Calculated properties

Compound & Space group & Theory & Remark & ΔHf [eV/atom] \\
\hline
Pt3Pd4Sn & C2/m & DFT (PBEsol) & - & -0.25 \\
AuAsO4 & C2/c & DFT (r2SCAN) & doubtful: two programs disagree under PBEsol & -0.83 \\